{"formula": "selenium disulfide", "sg": "C2, monoclinic", "xc": "r2SCAN and r2SCAN+rVV10", "εs": 6.0}
{"formula": "manganese tetraboride", "sg": "Pnnm, orthorhombic", "case": "T = 300 K", "xc": "r²SCAN", "remark": "metallic, and in good metals electrons carry most of the heat; the lattice part leaves out scattering by electrons, so may be too high", "PBEsol Wiedemann-Franz electronic thermal conductivity κel at 300 K [W/m-K]": 20, "lattice contribution to the thermal conductivity parallel to a [W/m-K]": 61, "b-direction phonon thermal conductivity kph [W/m-K]": 83, "c-axis lattice thermal conductivity [W/m-K]": 68}
{"formula": "Ir1 Mn3", "sg": "P63/mmc, hexagonal", "xc": "r²SCAN", "manganese phonon band centre [cm⁻¹]": 191, "iridium phonon band centre [cm⁻¹]": 111}
{"formula": "S-phase MgCuAl2", "xc": "r²SCAN", "superconducting Tc (mu* = 0.10) [K]": 0.00, "superconducting Tc (mu* = 0.16) [K]": 0.00}